Simulation summary

crystal	space group	case	method	remark	result
single H trapped at an O vacancy in amorphous In–Y–O with an In:Y cation ratio of 5:1	-	mean over sites	HISS	a learned potential made the glass; not checked against measurements; leaves out levels buried in the valence band, so may be too shallow; some of its traps are shallow in r2SCAN, and may ionise in a larger cell	filled Kohn-Sham defect level relative to the conduction band minimum, charge -1 -1.03 eV
AuAl2 (gold dialuminide)	Fm-3m, no. 225	Re dissolved, rich limits set by the pure elements or spontaneous vacancies, ignoring other compounds	RPBE on r2SCAN geometries	the same calculation in r2SCAN missed its lab check; a moment differs between the k-meshes; this route is in doubt	equilibrium Ea for Al-vacancy-assisted diffusion from the ground-state site, Au-rich 2.37 eV; Q (V_Al mechanism, equilibrium, Al-rich, from the most stable site) 4.88 eV
baddeleyite-type hafnium(IV) oxide	-	V_{O}-Mg_{Hf} complex, on the O site with 3 Hf neighbours at a mean 2.08 Å, net spin 0 μB at charge +2 and 1 μB at charge +1	HISS	one charge is never the lowest (negative U); one vibration describes it poorly; such values missed their lab check	effective mode energy in charge state +2, one-dimensional +2/+1 configuration coordinate 83 meV; Huang–Rhys factor in charge state +1, starting from the geometry of charge state +2 130; effective mode energy in charge state +1, one-dimensional +2/+1 configuration coordinate 33 meV
WN (tungsten mononitride)	Pm-3m, no. 221	added Sb atom, having taken the site of one W, which it pushed off	r2SCAN	-	Sb Bader charge 1.31 e; local magnetic moment on Sb 0 Bohr magnetons; relaxation volume ΔV_rel 13.6 Å^3; closest Sb-N contact 2.11 Å